| compound | space group | system | functional | remark | result |
|---|---|---|---|---|---|
| monoclinic Ga2O3 | - | K at the Ga position, on the Ga site with 6 O neighbours at a mean 2.00 Å, net spin 1 μB at charge +1 and 0 μB at charge 0 | DD-r²SCAN | the same atoms are lower as another defect; the host also self-traps holes; such barriers missed their lab check, and real ones can be far lower | Marcus hole-capture barrier, q = 0 0.06 eV |
| 4H-SiC | - | complex formed by Sc at the Si position and Sc at the Si position, on the quasi-cubic site of Si and the quasi-cubic site of Si, net spin 0 μB at charge 0 and 1 μB at charge -1, in a metastable form at charge -1 | DD-r²SCAN | the spin is unsure; may be a broken-symmetry spin state; such barriers missed their lab check, and real ones can be far lower | Marcus hole-capture barrier, q = -1 0.05 eV |
| β-Si3N4 | P6_3/m | complex formed by B at the Si position and C at the Si position, net spin 2 μB at charge +1 and 1 μB at charge 0, in a metastable form at charge 0 | r2SCAN | from an extrapolated curve; such barriers missed their lab check, and real ones can be far lower | Marcus hole-capture barrier, q = 0 0.08 eV |
| cubic C | Fd-3m | substitutional Cl, net spin 1 μB at charge +2 and 2 μB at charge +1 | DD-r²SCAN | the spin is unsure; the carrier changes its orbital on the way; such barriers missed their lab check, and real ones can be far lower | Marcus hole-capture barrier, q = +1 0.12 eV |
| wurtzite GaN | P63mc | O on N's site next to a vacancy of Ga, net spin 2 μB at charge 0 and 1 μB at charge -1 | DD-r²SCAN | the spin is unsure; the carrier changes its orbital on the way; such barriers missed their lab check, and real ones can be far lower | electron capture barrier from Marcus theory (initial charge state 0) 0.76 eV; Marcus hole-capture barrier, q = -1 0.52 eV |
| monoclinic HfO2 | P2_1/c | complex formed by Ba at the Hf position and F at the O position, on the O site with 3 Hf neighbours at a mean 2.08 Å, net spin 1 μB at charge 0 and 0 μB at charge -1 | HSE06 | one charge is never the lowest (negative U); the host also self-traps holes; such barriers missed their lab check, and real ones can be far lower | Marcus hole-capture barrier, q = -1 0.00 eV |
| alpha-Al2O3 | R-3c | interstitial Ni atom, net spin 1 μB at charge -1 and 0 μB at charge -2 | HSE06 | one charge is never the lowest (negative U); one vibration describes it poorly; from an extrapolated curve; such barriers missed their lab check, and real ones can be far lower | electron capture barrier from Marcus theory (initial charge state -1) 0.05 eV |
| zinc-blende GaAs | - | Ga-on-As antisite, net spin 3 μB at charge +1 and 2 μB at charge 0 | HISS | the spin is unsure; such barriers missed their lab check, and real ones can be far lower | electron capture barrier from Marcus theory (initial charge state +1) 1.20 eV; classical barrier for hole capture at charge state 0 (configuration-coordinate diagram) 0.00 eV; Marcus hole-capture barrier, q = 0 0.00 eV |
| alpha-quartz SiO2 | - | complex formed by C at the O position and an interstitial Cu atom, net spin 1 μB at charge 0 and 0 μB at charge -1, in a metastable form at charge 0 | HSE06 | one vibration describes it poorly; such barriers missed their lab check, and real ones can be far lower | electron capture barrier from Marcus theory (initial charge state 0) 0.87 eV |
| monoclinic ZrO2 | - | Se at the O position, on the O site with 3 Zr neighbours at a mean 2.09 Å, net spin 1 μB at charge +1 and 0 μB at charge 0 | HISS | it has rearranged away from the named sites; one charge is never the lowest (negative U); the host also self-traps holes; such barriers missed their lab check, and real ones can be far lower | Marcus hole-capture barrier, q = 0 0.34 eV |
| cubic BAs | F-43m | Cr at the B position, net spin 2 μB at charge +1 and 3 μB at charge 0 | r2SCAN | may be a broken-symmetry spin state; the carrier changes its orbital on the way; such barriers missed their lab check, and real ones can be far lower | electron capture barrier from Marcus theory (initial charge state +1) 1.10 eV; Marcus hole-capture barrier, q = 0 0.02 eV |
| cubic GaP | - | native Ga interstitial, net spin 1 μB at charge 0 and 0 μB at charge -1 | r2SCAN | one charge is never the lowest (negative U); such barriers missed their lab check, and real ones can be far lower | electron capture barrier from Marcus theory (initial charge state 0) 0.07 eV |
| HfSiO4 | I41/amd | vanadium (V, which isn't a vacancy) on Hf's site, net spin 2 μB at charge -1 and 3 μB at charge -2 | DD-r²SCAN | such barriers missed their lab check, and real ones can be far lower | electron capture barrier from Marcus theory (initial charge state -1) 0.49 eV |
| diamond cubic Si | - | complex formed by substitutional C and an interstitial Cr atom, net spin 5 μB at charge +1 and 4 μB at charge 0, in a metastable form at charge 0 | HSE06 | the pair isn't bound at some charges; a lower electronic state isn't ruled out; such barriers missed their lab check, and real ones can be far lower | electron capture barrier from Marcus theory (initial charge state +1) 0.00 eV |
| wurtzite AlN | - | Sr at the Al position, net spin 2 μB at charge +1 and 1 μB at charge 0 | HISS | such barriers missed their lab check, and real ones can be far lower | Marcus hole-capture barrier, q = 0 0.02 eV |
| rutile SnO2 | - | Sc at the Sn position, net spin 1 μB at charge 0 and 0 μB at charge -1 | HSE06 | the carrier changes its orbital on the way; from an extrapolated curve; such barriers missed their lab check, and real ones can be far lower | electron capture barrier from Marcus theory (initial charge state 0) 0.27 eV; classical barrier for hole capture at charge state -1 (configuration-coordinate diagram) 0.06 eV; Marcus hole-capture barrier, q = -1 0.07 eV |
| ZnTe | F-43m | vacancy of Te, net spin 0 μB at charge +2 and 1 μB at charge +1 | HSE06 | one charge is never the lowest (negative U); one vibration describes it poorly; such barriers missed their lab check, and real ones can be far lower | electron capture barrier from Marcus theory (initial charge state +2) 0.00 eV; classical barrier for hole capture at charge state +1 (configuration-coordinate diagram) 0.10 eV; Marcus hole-capture barrier, q = +1 0.19 eV |
| rutile TiO2 | P4_2/mnm | Ti vacancy, net spin 1 μB at charge -3 and 0 μB at charge -4 | DD-r²SCAN | one charge is never the lowest (negative U); depends on the cell's size; from an extrapolated curve; such barriers missed their lab check, and real ones can be far lower | electron capture barrier from Marcus theory (initial charge state -3) 0.46 eV |
| diamond-cubic Ge | - | B-vacancy complex, net spin 1 μB at charge 0 and 0 μB at charge -1 | HSE06 | the spin is unsure; the pair isn't bound at some charges; other motions may carry the capture; such barriers missed their lab check, and real ones can be far lower | electron capture barrier from Marcus theory (initial charge state 0) 0.58 eV |
| monoclinic InGaZnO4 | P2/m | complex formed by Li at the Zn position and Sn at the Ga position, with its cations ordered, net spin 1 μB at charge +1 and 0 μB at charge 0 | DD-r²SCAN | from an extrapolated curve; such barriers missed their lab check, and real ones can be far lower | electron capture barrier from Marcus theory (initial charge state +1) 0.83 eV; classical barrier for hole capture at charge state 0 (configuration-coordinate diagram) 0.01 eV; Marcus hole-capture barrier, q = 0 0.03 eV |
| HfZrO4 | Pc | interstitial N atom, net spin 0 μB at charge -1 and 1 μB at charge -2 | r2SCAN | one charge is never the lowest (negative U); from an extrapolated curve; such barriers missed their lab check, and real ones can be far lower | electron capture barrier from Marcus theory (initial charge state -1) 0.22 eV |
| zinc-blende CdTe | - | Ge at the Cd position, net spin 1 μB at charge +1 and 0 μB at charge 0 | DD-r²SCAN | such barriers missed their lab check, and real ones can be far lower | electron capture barrier from Marcus theory (initial charge state +1) 0.36 eV; classical barrier for hole capture at charge state 0 (configuration-coordinate diagram) 0.39 eV; Marcus hole-capture barrier, q = 0 0.26 eV |
| quartz-type GeO2 | - | Al at the Ge position, net spin 2 μB at charge +1 and 1 μB at charge 0, in a metastable form at charge +1 | DD-r²SCAN | such barriers missed their lab check, and real ones can be far lower | Marcus hole-capture barrier, q = 0 0.01 eV |